Calculated properties

## CdCs3F9Pb2 in P-3m1
GGA-PBEsol results
hole mass (harmonic mean over directions): 1.100 m_e
energy of mixing from CsPbF3 and CsCdF3 in the Pm-3m structure: -2.253 meV/atom

## Cd2Mg2S2SeTe in Pm
GGA-PBEsol results
hole mass (harmonic mean over directions): 0.416 m_e
energy of mixing from Cd4S2TeSe and Mg4S2TeSe in the Pm structure: 1.308 meV/atom